Computed values

Cr(CO)6 adsorbed on amorphous SiO2 with 4.1 OH per nm² (coverage 0.69 per nm², intact) was studied in r²SCAN+rVV10 (remark: one small patch, and a learned potential made the glass; the surface is metastable, as it has a lower form), where its deformation energy of the surface equals 0.03 eV, its deformation energy of the adsorbate equals 0.04 eV, its interaction energy of the deformed adsorbate and surface equals -0.81 eV and its nonlocal dispersion term of the adsorption energy equals -0.47 eV.

WCl5/fluorinated m-HfO2(-111) (18.3 F nm⁻²) (coverage 0.76 per nm², intact) was studied in r²SCAN+rVV10 (remark: the surface is metastable, as it has a lower form; a bond of the surface opens), where its deformation energy of the surface equals 1.75 eV, its deformation energy of the adsorbate equals 1.00 eV, its interaction energy of the deformed adsorbate and surface equals -3.97 eV, its nonlocal dispersion term of the adsorption energy equals -0.43 eV, its zero-point energy change on adsorption equals 0.04 eV and its highest harmonic wavenumber of the adsorbate equals 411 cm-1.